HfSnSe4, 2D sheet by GGA-PBEsol → electron work function 5.92 eV
WReTe4, 2D sheet by r²SCAN → electron work function 4.43 eV
molybdenum disulphide (MoS2), 2D sheet, under an in-plane biaxial strain of +1% by r²SCAN → electron work function 6.03 eV
NbSSe, 2D sheet, under an in-plane biaxial strain of +0.75% by r²SCAN (remark: doubtful) → electron work function 5.81 eV
copper monotelluride (CuTe), 2D sheet, under an in-plane biaxial strain of +1.5% by r²SCAN → electron work function 4.64 eV
Mo2VS4Se2, sheet by RPBE (remark: doubtful) → electron work function 5.31 eV
MoZrS4, 2D sheet, lattice parameters set to HfZrS4 values by revPBE → electron work function 5.61 eV
TiSSe, sheet by GGA-PBE (remark: doubtful) → electron work function 5.45 eV
ZrSnSe4, 2D sheet, -1% uniaxial strain along the shortest lattice vector by WC → electron work function 5.92 eV
Zr2Sn2Te3Se5, 2D sheet by HSE (remark: doubtful: this k-mesh is coarse for a metal) → electron work function 5.42 eV
VSeTe, 2D sheet by GGA-PBEsol (remark: doubtful) → electron work function 5.29 eV
vanadium diselenide (VSe2), 2D sheet by r²SCAN (remark: doubtful) → electron work function 5.34 eV
CoTiO2Br2, 2D sheet by GGA-PBEsol (remark: doubtful) → electron work function 5.73 eV
CrBi2S2Te2, 2D sheet, under an in-plane biaxial strain of +3% by GGA-PBE (remark: doubtful) → electron work function 4.22 eV
indium(III) telluride (In2Te3), 2D sheet by GGA-PBEsol → electron work function 5.36 eV
carbon (C), 2D sheet, under an in-plane biaxial strain of +0.5% by TPSS → electron work function 4.18 eV